DFT results

At the RPBE level, a single Ag adatom at a triangular-microfacet step edge (B step) on the (111) face of Ir shows an energy at the lower step edge relative to the terrace of -0.332 eV.